DFT results

r2SCAN+rVV10 gives NH2 on the α-Al2O3(0001) facet, hydroxylated with 5.1 terminal and 5.1 bridging OH per nm² (adsorbed as the whole molecule, 0.73 per square nanometre) (remark: not checked against measurements; at best metastable, as a reacted form is lower in r2SCAN+rVV10; a bond of the surface opens) an adsorption energy (negative if bound) of -1.06 eV.
rev-vdW-DF2//r2SCAN+rVV10 gives Mo(CO)6 adsorption on GaN(0001) covered by OH on 0.75 and H2O on 0.25 of the top Ga atoms (adsorbed as the whole molecule, 0.95 per square nanometre) (remark: not checked against measurements; the slab has an unscreened polarization field; the surface is metastable, as it has a lower form) an adsorption energy (negative if bound) of -0.31 eV.
r2SCAN+rVV10//rev-vdW-DF2 predicts that Rh(acac)(cod) adsorbed on Rh(111) precovered with 5.1 O per nm² (1.57 nm² cell, acac: acetylacetonate, cod: 1,5-cyclooctadiene) (remark: the same calculation in rev-vdW-DF2 missed its lab check on clean surfaces; the slab's lower magnetic state isn't used) has an adsorption energy (negative if bound) of -2.68 eV and a change in adsorption energy from the clean surface (positive if weaker) of 0.69 eV.
r2SCAN+rVV10 predicts that adsorbed WCl5 on a bare monoclinic HfO2 (001) surface (adsorbed as the whole molecule, 0.95 per square nanometre) (remark: not checked against measurements; the surface is metastable, as it has a lower form; at best metastable, as a reacted form is lower in r2SCAN+rVV10) has an adsorption energy (negative if bound) of -3.91 eV.
r2SCAN+rVV10//rev-vdW-DF2 predicts that the Al(CH3)2Cl adsorbate on the IrAl(110) slab with mixed Al–Ir termination and a pre-existing F adlayer of 9.8 atoms/nm² (in-plane cell area 1.02 nm²) (remark: the same calculation in rev-vdW-DF2 missed its lab check on clean surfaces; the surface itself rearranges; the layer rearranges into a higher form than its reference, and a lower one may exist; an adsorbed state may be short-lived; it may split as it lands; the layer has a lower arrangement that the search missed; the search may have missed a lower arrangement of the layer; may include a further rebuilding of the surface) has an adsorption energy (negative if bound) of -3.03 eV and a change in adsorption energy from the clean surface (positive if weaker) of -0.82 eV.
RPBE//rev-vdW-DF2 gives HCOOH adsorbed on Mo(110) precovered with 2.3 acac per nm² (1.75 nm² cell, acac: acetylacetonate) (remark: the same calculation in rev-vdW-DF2 missed its lab check on clean surfaces; the layer has a lower arrangement that the search missed) an adsorption energy (negative if bound) of 0.14 eV.
r2SCAN+rVV10//rev-vdW-DF2 gives Al(N(CH3)2)3 adsorbed on Al-terminated RuAl(100) precovered with 1.9 (EtCp) per nm² (in-plane cell area 1.61 nm²) (remark: the same calculation in rev-vdW-DF2 missed its lab check on clean surfaces; the layer rearranges into a higher form than its reference, and a lower one may exist; the layer has a lower arrangement that the search missed; the search may have missed a lower arrangement of the layer) an adsorption energy (negative if bound) of -2.33 eV and a change in adsorption energy from the clean surface (positive if weaker) of 0.79 eV.
rev-vdW-DF2 gives SiH2Cl2 adsorbed on a Co/Si-terminated CoSi(100) slab already carrying 0.6 iPr-dad per nm² (1.56 nm² cell, iPr-dad: 1,4-diisopropyl-1,4-diazabutadiene) (remark: this method missed its lab check on clean surfaces; an adsorbed state may be short-lived) an adsorption energy (negative if bound) of -1.93 eV.